First-principles data

We ran r2SCAN+rVV10 on a surface Ir atom (bonded to 9 Ir, and to C of the adsorbate; 1.2 Å below the adsorbate-free surface's top heavy atom) beside intact adsorbed pyrrole on Ir(111), with a quarter layer of O in fcc hollows (2×2) (coverage 0.98 per nm²) (remark: a bond of the surface opens) and found that its smallest bond length d(Ir–Ir) is 2.65 angstrom, its longest Ir–Ir bond is 2.83 angstrom and its interatomic distance of the Ir-C bond (substrate to adsorbate) is 2.10 angstrom.